| compound | symmetry | case | method | remark | result |
|---|---|---|---|---|---|
| c-elemental silicon | - | Tc(Si) center, charge 0, spin 1/2, about D2d symmetry, nucleus: Si with 4 Si at 2.36 Å, 7.69 Å from the atom with the most spin, mean of 4 alike | PBEsol on HSE06 geometries | another electronic state than HSE06's; not a gapped ground state in this method | net spin on the atom (in its Voronoi cell) 0.005 electrons |
| 4H-carborundum | P6_3mc | Al(Si) center, 4H polytype, charge 0, spin 1/2, on the hexagonal site of Si, about C1 symmetry, nucleus: Si with 4 C at 1.85 to 1.90 Å, 1.85 Å from the atom with the most spin, mean of 2 alike | DD-PBE0 on HSE06 geometries | the cell is far too small for this state; sensitive to the k-mesh | net spin on the atom (in its Voronoi cell) 0.001 electrons |
| monoclinic HfO2 | P21/c | Ti on Hf's site next to a vacancy of O, charge -2, spin 1, on the O site with 4 Hf at a mean 2.20 Å, about C1 symmetry, nucleus: Hf with 7 O at 2.07 to 2.26 Å, 3.39 Å from the atom with the most spin | HSE | - | net spin on the atom (in its Voronoi cell) 0.010 electrons; net d spin on the atom (in its PAW sphere) 0.009 electrons |
| beta-Si3N4 | P63/m | Ge on N's site, charge 0, spin 1/2, on the N site with 3 Si at a mean 1.73 Å, about C3h symmetry, nucleus: Si with 4 N at 1.71 to 1.74 Å, 4.4 Å from the atom with the most spin, mean of 6 alike | HSE | this charge is never the stable one | net spin on the atom (in its Voronoi cell) 0.002 electrons; net p spin on the atom (in its PAW sphere) 0.001 electrons |